DFT results

formula & system & theory & remark & calculated gap of the cell at Γ (before the molecule comes) [eV] \\
\hline
LaAlO3 (amorphous) & reaction La-O + CH3OH → La-OCH3 + H-O of one molecule with one La-O bond, one reaction site selected for a low transition state, bond length 2.45 Å, 7 O on the attacked La, 1 Al and 2 La on the leaving O, angles to that bond at O of 96° and 122° & PBE0-D3(BJ) on r2SCAN+rVV10 geometries & a learned potential made the glass & 6.00 \\